r2SCAN+rVV10 run on NbPTe3Se (P2) finished: net magnetization = 0.00 Bohr magnetons per atom
DFT (r2SCAN) run on cobalt rhodium oxide CoRh3O6 (R3m, rhombohedral) (remark: the magnetic order is undecided) finished: net magnetization = 0.00 Bohr magnetons per atom
DFT (r2SCAN) run on barium strontium arsenide BaSr5As3 (C2/c, monoclinic) finished: net magnetization = 0.00 Bohr magnetons per atom
r2SCAN+rVV10 run on In2Hf2(Se2)(P2Se6)Se4 (C2/m) finished: net magnetization = 0.00 Bohr magnetons per atom